Computed values

Q: What does HSE06 give for Ni2AuAgPb4 in P2/m?
A: The calculated band gap is 0.00 eV.

Q: What does PBEsol give for Ag<sub>3</sub>CuLiZn<sub>4</sub> in Imm2 (under biaxial strain of +1% in the (010) plane)?
A: The volume is 14.5 Å³ per atom.

Q: What does HSE06 give for AsGaHRb in P6<sub>3</sub>mc?
A: The density is 4.133 g/cm³, the mean distance to the nearest neighbour is 2.128 Å, the lattice constant a is 4.095 Å, the lattice constant c is 12.79 Å and the mean distance from the Ga site to its first shell of neighbours is 1.640 Å.

Q: What does PBEsol give for CdSe<sub>5</sub>Sn<sub>4</sub> in I4/m (under biaxial strain of -0.75% in the (001) plane)?
A: The strain normal to the (001) plane is 0.190 %.

Task: estimate the PET-OMat-S (machine-learned potential) result for ZrCu4Cd in F-43m.
Answer: shear modulus (Hill average) 54.60 GPa, Young's modulus (Hill average) 141.9 GPa, elastic constant C11 172.2 GPa, elastic constant C12 90.85 GPa, elastic constant C44 66.53 GPa and Poisson's ratio (Hill average) 0.299

Q: What does optPBE-vdW give for C<sub>4</sub>SiTa<sub>2</sub>Zr in R3m?
A: The density of states within about 0.2 eV of the Fermi level is 0.212 states/eV per atom.

Task: estimate the MACE-MPA-0 (machine-learned potential) result for B20 CoSi (under biaxial strain of +3% in the (110) plane).
Answer: energy relative to the unstrained cell 25.68 meV/atom and mean in-plane stress, positive in tension 11.97 GPa

Task: estimate the vdW-DF2 result for Fe3Co3Ni4 in P3m1.
Answer: density of states within about 0.2 eV of the Fermi level 1.219 states/eV per atom, spin polarisation near the Fermi level -45.07 % and largest spin moment on one atom 2.307 μB

Task: estimate the MS-B86bl result for NiPd<sub>2</sub>Si<sub>4</sub>Zr in Pm.
Answer: density of states within about 0.2 eV of the Fermi level 0.357 states/eV per atom

Task: estimate the PBEsol result for C<sub>4</sub>TaWZr<sub>2</sub> in R-3m (lattice fixed to that of VWZr<sub>2</sub>C<sub>4</sub>).
Answer: density of states within about 0.2 eV of the Fermi level 0.287 states/eV per atom

Task: estimate the PBEsol result for K2CdGeO4 in I-4.
Answer: lattice constant a 5.888 Å, lattice constant c 7.674 Å, density 4.085 g/cm³ and mean distance to the nearest neighbour 2.060 Å

Q: What does r2SCAN give for K<sub>2</sub>O<sub>6</sub>RuSc in Fm-3m?
A: The density of states within about 0.2 eV of the Fermi level is 0.380 states/eV per atom, the shear modulus (Hill average) is 88.23 GPa, the Young's modulus (Hill average) is 220.0 GPa, the elastic constant C11 is 298.8 GPa, the elastic constant C12 is 67.77 GPa and the elastic constant C44 is 73.61 GPa.

Q: What does mTASK give for AtI<sub>3</sub>Si in Pmn2<sub>1</sub>?
A: The hole mass (harmonic mean over directions) is 1.530 m_e.

Q: What does MACE-MPA-0 (machine-learned potential) give for CaO<sub>9</sub>Sr<sub>2</sub>Zr<sub>3</sub> in Pm?
A: The lowest optical phonon at the zone centre (negative if imaginary) is 48.54 cm⁻¹.

Q: What does evGW0@r2SCAN give for GaSeBr7 in Pc (+2% uniaxial strain along [100])?
A: The calculated band gap is 4.28 eV.

Task: estimate the r2SCAN result for Al<sub>5</sub>AsIn<sub>2</sub>P<sub>6</sub> in R3m.
Answer: calculated band gap 1.56 eV